1. theta-TaN (P-6m2), H substituting for N, 12.5% H: rev-vdW-DF2 density of states within about 0.4 eV of the Fermi level 0.329 states/eV per atom
2. InGa3P2Sb2 (P-4m2): HSE06 calculated widest gap near the Fermi level 0.766 eV, calculated gap between filled and empty levels 0.766 eV
3. Sc4RhNi2 (0001) (R-3m), 21.6 Å thin film: vdW-DF-cx density of states within about 0.2 eV of the Fermi level 0.623 states/eV per atom
4. LaRh4Ge2 (100) (P42/mnm), 11.6 Å thin film: r²SCAN density of states within about 0.2 eV of the Fermi level 0.609 states/eV per atom
5. B1 zirconium monocarbide, Ce substituting for Zr, 1/16 substitution: optB88-vdW density of states within about 0.4 eV of the Fermi level 0.186 states/eV per atom
6. AuAlS2 (Ibam), Si substituting for Al, 1/8 substitution: rev-vdW-DF2 substitution energy 2.89 eV
7. zhangpeishanite (BaFCl), (100) facet, 6.5 Å thin film: r²SCAN surface energy 0.53 J/m2
8. Sr3PbCu2O6 (C2): vdW-DF-cx (remark: doubtful: it includes the strain energy of another functional's geometry) energy of mixing from Sr2CuO3 and Pb2CuO3 in the Immm structure -10.88 meV/atom